DFT results

r2SCAN+rVV10 gives a Ni(Ga) center in ordered Ga0.5Al0.5Sb (P-4m2, no. 115) (ordered phase of the alloy) a Ni–Sb nearest-neighbour bond length for charge 0 of 2.51 Å, a distance of the Ni atom from the lattice site, charge 0 of 0.08 Å, a Ni–Sb nearest-neighbour bond length for charge -1 of 2.49 Å, a distance of the Ni atom from the lattice site, charge -1 of 0.10 Å, a Ni–Sb nearest-neighbour bond length for charge -2 of 2.47 Å and a distance of the Ni atom from the lattice site, charge -2 of 0.05 Å.